| formula | symmetry | system | method | remark | result |
|---|---|---|---|---|---|
| rutile titanium dioxide | P4₂/mnm | Ti-site Pt, spin magnetic moments of 0 and 1 μB in charge states 0 and -1, respectively | DD-r2SCAN + one-dimensional multiphonon theory with HSE06 coupling | depends on the cell's size; from an extrapolated curve; such values missed their lab check badly, and real capture can be far faster | direct nonradiative multiphonon electron capture cross section at T = 300 K, initial charge state 0 1.8e-15 cm² |
| tetragonal rutile tin dioxide | - | Sn-site Hg, spin magnetic moments of 2 and 1 μB in charge states 0 and -1, respectively | HISS + one-dimensional multiphonon theory with HSE06 coupling | other routes probably dominate; such values missed their lab check badly, and real capture can be far faster | hole trapping cross-section at 300 K, direct multiphonon mechanism, trap charge -1 before capture 3.7e-21 cm² |
| α-alumina | - | Al-site Be, spin magnetic moments of 2 and 1 μB in charge states +1 and 0, respectively | DD-r2SCAN + one-dimensional multiphonon theory with HSE06 coupling | from an extrapolated curve; such values missed their lab check badly, and real capture can be far faster | hole trapping cross-section at 300 K, direct multiphonon mechanism, trap charge 0 before capture 3e-15 cm² |
| bixbyite In2O3 | Ia-3 | interstitial H next to interstitial O, net spin 1 μB at charge +2 and 0 μB at charge +1, in a metastable form at charge +2 | DD-r2SCAN + one-dimensional multiphonon theory with HSE06 coupling | the pair isn't bound at some charges; other routes probably dominate; such values missed their lab check badly, and real capture can be far faster | direct nonradiative multiphonon electron capture cross section at T = 300 K, initial charge state +2 4.1e-19 cm² |
| baddeleyite-type hafnium oxide | - | pair made of Hf-site Sn and Hf-site Ta, total spin moment of 0 μB in the +1 charge state and 1 μB in the 0 charge state, with a metastable structure in the 0 charge state | DD-r2SCAN + one-dimensional multiphonon theory with HSE06 coupling | one charge is never the lowest (negative U); from an extrapolated curve; near or past the s-wave limit, so it only shows fast capture; such values missed their lab check badly, and real capture can be far faster | direct nonradiative multiphonon electron capture cross section at T = 300 K, initial charge state +1 1.1e-14 cm² |
| 4H-silicon carbide | P6₃mc | pair made of Si-site Mg and C-site P, on the quasi-cubic site of C and the quasi-cubic site of Si, net spin 1 μB at charge 0 and 0 μB at charge -1 | r2SCAN + one-dimensional multiphonon theory with HSE06 coupling | from an extrapolated curve; such values missed their lab check badly, and real capture can be far faster | hole trapping cross-section at 300 K, direct multiphonon mechanism, trap charge -1 before capture 1.9e-14 cm² |
| hexagonal gallium nitride | - | pair made of Ga-site In and Ga-site Zn, spin magnetic moments of 1 and 0 μB in charge states 0 and -1, respectively | DD-r2SCAN + one-dimensional multiphonon theory with HSE06 coupling | from an extrapolated curve; near or past the s-wave limit, so it only shows fast capture; such values missed their lab check badly, and real capture can be far faster | hole trapping cross-section at 300 K, direct multiphonon mechanism, trap charge -1 before capture 1.4e-14 cm² |
| beta-silicon nitride | - | pair made of Si-site C and Si-site Ti, total spin moment of 0 μB in the -2 charge state and 1 μB in the -3 charge state, with a metastable structure in the -3 charge state | HSE06 + one-dimensional multiphonon theory | the spin is unsure; the repulsion is overstated; such values missed their lab check badly, and real capture can be far faster | direct nonradiative multiphonon electron capture cross section at T = 300 K, initial charge state -2 2.6e-20 cm²; direct nonradiative multiphonon electron capture cross section at T = 150 K, initial charge state -2 8.8e-22 cm²; direct nonradiative multiphonon electron capture cross section at T = 450 K, initial charge state -2 1.2e-19 cm²; direct multiphonon rate coefficient for electron capture at T = 300 K into the defect with initial charge q = -2 3.6e-13 cm³/s; local Arrhenius activation energy of the electron-capture cross-section σn at about 300 K, trap charge -2 before capture 0.11 eV |